DFT results

Crystal, Symmetry, System, Functional, Result
AlFeMnAs, P21, +2% uniaxial strain parallel to [100], DFT (PBE), DOS near EF (about ±0.2 eV) 0.606 states/eV per atom; spin polarization ratio near the Fermi energy -60.45 %; largest atomic spin magnetic moment 1.982 Bohr magnetons
ordered TiS1.5Se0.5, Cm, -, PBE+D3(BJ), mass per unit volume 3.989 g/cm3; mean nearest-neighbor separation 2.433 angstrom; cell parameter a 11.84 angstrom; lattice parameter b 3.338 angstrom; lattice constant c 5.784 angstrom; cell angle beta (conventional cell) 99.29 °
ScB3N4, Imm2, at 3 GPa, rev-vdW-DF2, cell parameter a 2.630 angstrom; lattice parameter b 9.611 angstrom; lattice constant c 5.318 angstrom; mass per unit volume 3.296 g/cm3; mean nearest-neighbor separation 1.523 angstrom
Ni2CoSi6, Immm, -, DFT (PBE), cell parameter a 3.824 angstrom; lattice parameter b 5.409 angstrom; lattice constant c 11.45 angstrom; mass per unit volume 4.835 g/cm3; mean nearest-neighbor separation 2.329 angstrom
Hf2ZrPb3O9, P4/mmm, -, MACE-MPA-0 (machine-learned potential), cell volume per atom 14.5 Å³/atom
AlTi6SiC4, P-6m2, +2% uniaxial strain parallel to [1-100], DFT (PBE), average lateral strain -0.386 %
SnPt2Te6, -, sheet, DFT (PBEsol), ionization potential 4.68 eV
NaLaZr2O6, I-42m, -, DFT (PBE), cell volume per atom 13.8 Å³/atom
GeAsO3, Fm-3m, -, SCAN, calculated Eg^dir 0.848 eV
rutile titanium dioxide, P42/mnm, "+3% (001) biaxial strain, out-of-plane dimension fixed", Buckingham (force field), total energy per atom referenced to zero strain 28.36 meV per atom; mean in-plane normal stress in the tension-positive convention 13.78 GPa
Ag2NbBaSb4, P4mm, keeping the BaZrAg2Sb4 lattice, DFT (PBEsol), DOS near EF (about ±0.2 eV) 0.405 states/eV per atom
GaIn5As6, Cm, +2.4% biaxial strain parallel to (001), r2SCAN meta-GGA, cell parameter a 22.39 angstrom; lattice parameter b 4.373 angstrom; lattice constant c 7.330 angstrom; mass per unit volume 5.312 g/cm3; mean nearest-neighbor separation 2.599 angstrom; minimum first-shell distance around In 2.627 angstrom